DFT results

* Sr4FeOsO8 in Cmmm, 189Os Mössbauer spectrum: r2SCAN quadrupole coupling eQV_zz at the Os site 4.40 mm/s, electric field gradient Vzz at Os 6.17 ×10²¹ V/m², EFG asymmetry parameter η at the Os site 0.14
* Mg2Ga3CrS8 in R-3m: r2SCAN with spin–orbit coupling orbital moment per Cr atom (M ∥ c) -0.017 μB, Cr orbital magnetic moment (spin quantization axis along a) -0.016 μB
* AgAlGeO4 in I-4: r2SCAN (remark: signs depend on the cell's orientation) nonlinear optical coefficient d14 0.20 pm/V
* InP(100) (F-43m) grown on BeO(10-10) (P63mc): r2SCAN+rVV10 shortest distance across the interface 2.21 angstrom
* Mn3PtO8 in R-3m: r2SCAN with spin–orbit coupling orbital moment per Mn atom (M ∥ c) -0.017 μB
* Ca2Ag2IrO6 in C2/m: r2SCAN EFG asymmetry parameter η at the Ag site 0.14
* Y4IrZn3 in P4/mmm, 193Ir Mössbauer spectrum: r2SCAN Ir Mössbauer ΔEQ -0.26 mm/s, electric field gradient Vzz at Ir -1.71 ×10²¹ V/m², EFG asymmetry parameter η at the Ir site 0.00
* Ag2Ti4O9 in C2/m, Nb on Ti's site, site 4i at 0.39 0 0.14, in equilibrium with the phases into which the crystal would decompose: r2SCAN with HSE06 band edges (remark: further charges may be stable) charge-state +1 formation energy (EF at the VB maximum) -0.89 eV, charge-state 0 formation energy (EF at the VB maximum) 1.86 eV
* Mg2GeSiN4 in Pmn21: r2SCAN switching energy barrier ΔE (upper limit) 242 meV atom⁻¹, potential-well depth of the polar phase (upper limit) 242 meV atom⁻¹, upper bound on the theoretical polarization switching field 50.0 MV/cm
* NaEuIrH6 in F-43m: r2SCAN+U TC 4.4 K, TMF 5.6 K, Curie–Weiss θ 5.6 K, magnon bandwidth 0.57 meV, stiffness constant D in the magnon dispersion E = Dq² 1.8 meV Å², exchange stiffness constant Aex 0.05 pJ/m
* α-silicon nitride, point defect Re_Si, growth environment most conducive to this defect, lattice site 6c (0.08, 0.51, 0): r2SCAN with HSE06 band edges charge-state +3 formation energy (EF at the VB maximum) 0.75 eV, charge-state +2 formation energy (EF at the VB maximum) 0.80 eV, charge-state +1 formation energy (EF at the VB maximum) 1.59 eV, charge-state 0 formation energy (EF at the VB maximum) 4.25 eV, charge-state -1 formation energy (EF at the VB maximum) 7.99 eV, charge-state -2 formation energy (EF at the VB maximum) 13.30 eV
* Th2OsInPb in P21/m: r2SCAN electric field gradient Vzz at Os -38.5 ×10²¹ V/m², EFG asymmetry parameter η at the Os site 0.65, unsigned quadrupole coupling constant (QCC) of Os 800 MHz, max. NQR freq. (Os) 428 MHz
* C16H16Cl2N2O3 in P-1: r2SCAN+rVV10 shifted to the HSE06 gap Abbe number 11
* β-Ga2O3 in C2/m, Hf on Ga's site next to a vacancy of O: HSE06 (remark: Hf_Ga–v_O(+3) is lower with its parts further apart; shallow levels aren't counted) highest stable charge state 3 e
* AgCd2InS4 in I-42m, Mn on In's site, in the growth that favours it most: r2SCAN+rVV10 with HSE06 band edges charge-state +2 formation energy (EF at the VB maximum) 0.50 eV, charge-state +1 formation energy (EF at the VB maximum) 0.36 eV, charge-state 0 formation energy (EF at the VB maximum) 0.71 eV
* Mn2RhS6 in C2/m: r2SCAN with spin–orbit coupling μ_orb of Mn (spins ∥ [0.56 0 1]) 0.004 μB, μ_orb of Rh (spins ∥ [0.56 0 1]) 0.010 μB, μ_orb of Mn (spins ∥ [−0.31 0 1]) 0.001 μB, μ_orb of Rh (spins ∥ [−0.31 0 1]) 0.009 μB
* LaAuSnS in R-3m: r2SCAN+rVV10 unsigned quadrupole coupling constant (QCC) of Au 75.9 MHz, max. NQR freq. (Au) 37.9 MHz
* W2C(010) (Pbcn) grown on Ca2Al2O5(010) (Ima2): r2SCAN+rVV10 (remark: this method failed a lab check: work of separation) work of separation W_sep 2.24 J m-2
* K8Au2OSe in Cmmm, 197Au Mössbauer spectrum: r2SCAN Au Mössbauer ΔEQ -0.91 mm/s, electric field gradient Vzz at Au -8.25 ×10²¹ V/m², EFG asymmetry parameter η at the Au site 0.51
* Ba3(BO3)As in P63/mmc, point defect F_O, under the most favorable growth conditions for the defect: r2SCAN with HSE06 band edges charge-state +1 formation energy (EF at the VB maximum) 0.25 eV
* orthorhombic lanthanum hydroxycarbonate in P212121, at T = 300 K: r2SCAN polycrystalline lattice thermal conductivity (100 nm grain size) 1.7 W m⁻¹ K⁻¹, lattice thermal diffusivity 0.89 mm²/s, heat-capacity-weighted anharmonic linewidth-to-frequency ratio in percent 3.4
* CaEu(OH)2Cl2 in P3m1: r2SCAN with spin–orbit coupling orbital moment per Eu atom (M ∥ c) -0.030 μB, Eu orbital magnetic moment (spin quantization axis along a) -0.015 μB
* Co(VO)2(PO4)2·4H2O in P-1, at T = 300 K: r2SCAN+U median phonon MFP for thermal transport 8.5 nm, κ-weighted median phonon relaxation time 3.6 ps
* Na3LiU2Te6 in C2/m: r2SCAN+rVV10 shifted to the HSE06 gap 589 nm absorption coefficient due to k-conserving transitions 14 per μm